{"formula": "VY4P2Se", "sg": "P2/m, no. 10", "xc": "r2SCAN+D3(BJ)", "density of states N(E) averaged over approximately E_F ± 0.2 eV [states/eV per atom]": 0.440, "spin polarisation near the Fermi level [%]": 22.77, "largest atomic spin magnetic moment [μ_B]": 3.123}
{"formula": "PtNiSi", "sg": "P4/nmm", "xc": "r2SCAN-L", "density of states N(E) averaged over approximately E_F ± 0.2 eV [states/eV per atom]": 0.119}